- YCd$_2$SbO$_6$ [R3, rhombohedral]: HSE06 net moment 0.00 μB/atom
- NbBr$_2$F$_2$ [Immm, orthorhombic]: an independent-particle absorption spectrum (r2SCAN+rVV10, shifted to HSE06's gap) birefringence at 589 nm 0.736, computed height of the onset of absorption above the band gap 0.60 eV
- GaF$_3$ [Pm-3m, cubic]: r²SCAN net moment 0.00 μB/atom
- ZrV2O6F2 [P-3m1]: r²SCAN net moment 0.00 μB/atom
- HgAlCl4 [P-1]: r2SCAN+rVV10 density 3.87 g/cm³, energy above competing phases 4 meV/atom, cohesive energy 3.10 eV/atom
- BaPtP [P6$_3$/mmc, hexagonal], wavelength: 633, thickness: 10: r²SCAN yellowness b* 19, chroma C* 20, share of sunlight that a flat surface absorbs 48 %, share of daylight that a film 10 nm thick passes 57 %, width of the hyperbolic range of photon energy 0.82 eV
- PtGeSe [Pca2$_1$, orthorhombic]: r²SCAN energy of formation -0.62 eV/atom
- BCN [P3m1, trigonal]: HSE06 computed least direct gap 7.55 eV
- Li$_2$IrPd [R-3m, rhombohedral]: r²SCAN volume 13.4 Å³/atom
- BiSc$_2$O$_2$ [I4/mmm, tetragonal]: r2SCAN+rVV10 density 6.50 g/cm³, energy above competing phases 13 meV/atom, cohesive energy 6.16 eV/atom, states at Fermi level 0.11 per eV per atom
- LiScSi [P-62m, hexagonal]: r²SCAN volume 17.1 Å³/atom
- BAsO3 [P21]: r²SCAN volume 14.8 Å³/atom
- Cs$_2$Sn$_2$Ge$_2$O$_7$ [P-3m1, trigonal]: r²SCAN density 4.97 g/cm³, energy above competing phases -38 meV/atom, cohesive energy 4.54 eV/atom
- LaCoGe$_2$ [Cmcm, orthorhombic], element: Co: r2SCAN, with a core hole mean Co 2p3/2 binding energy with a core hole 777.76 eV, range of the Co 2p3/2 binding energies over the sites 0.00 eV
- KSb$_3$O$_4$Cl$_2$ [Amm2, orthorhombic]: r2SCAN+rVV10 energy of formation -1.57 eV/atom
- SrAgSb [P6$_3$/mmc, hexagonal]: r²SCAN net moment 0.00 μB/atom